Calculated properties

* Sc2CrPt9 (P4/mmm), Mn substituting for Sc, 1 in 4: PBEsol substitution energy 3.0 eV
* USbBi (P4/nmm, No. 129), Cd on the Bi site, 1 in 8: rVV10 (remark: doubtful: it includes the strain energy of another functional's geometry) substitution energy -0.1 eV
* YNiB4 (I4/mmm), Al substituting for B (3-fold site), 1 in 16: PET-OMat-S (machine-learned potential) substitution energy 2.4 eV
* wurtzite-stannite MgCu2SiSe4, C on the Se site (site 3 of 3), 1 in 16: r2SCAN substitution energy 3.7 eV
* Ba3Ti2PbO9 (P-3m1, No. 164), Cl on the O site (next to 2 Ti), 1 in 18: r2SCAN (remark: doubtful: it includes the strain energy of another functional's geometry) substitution energy 2.5 eV
* Hf2Si (I4/mcm, No. 140), Ga on the Hf site, 1 in 16: r2SCAN+rVV10 (remark: doubtful: it includes the strain energy of another functional's geometry) substitution energy 1.9 eV
* chalcopyrite MgSiAs2, Y on the Mg site, 1 in 16: HSE06 (remark: doubtful: it includes the strain energy of another functional's geometry) substitution energy 0.5 eV
* TiCoPtAl (R3m), Sc substituting for Ti, 1 in 8: r2SCAN substitution energy 0.1 eV
* ZrNi4In (F-43m, No. 216), Co on the Ni site, 1 in 16: SOGGA substitution energy 0.3 eV
* Mo2SSe2Te (Cm), Bi substituting for Te (site 2 of 2), 1 in 4: MACE-MPA-0+D3(BJ) (machine-learned potential) substitution energy 1.0 eV
* CeRuSi3 (I4mm, No. 107), Os on the Ru site, 1 in 5: PBEsol substitution energy 0.4 eV
* SnGe3Si (Cm, No. 8), P on the Ge site (site 1 of 6), 1 in 18: PBEsol+D3 (remark: doubtful: it includes the strain energy of another functional's geometry) substitution energy 0.4 eV
* TiNi2ZnAl4 (I4/mmm), Sc substituting for Ti, 1 in 4: PBEsol (remark: doubtful: it relaxed to a cell whose proportions differ from the given one's by over 8%) substitution energy 0.1 eV
* Sr2Pd4In3Ga (P-4m2, No. 115), Ca on the Sr site, 1 in 8: r2SCAN substitution energy 0.2 eV
* Sb2AsS2 (C2/m), Ga substituting for Sb (3-fold site), 1 in 12: rVV10 substitution energy 0.1 eV
* GaAl3As4 (P3m1, No. 156), Zn on the Al site (site 2 of 3), 1 in 12: PET-OMAD-S (machine-learned potential) substitution energy 0.9 eV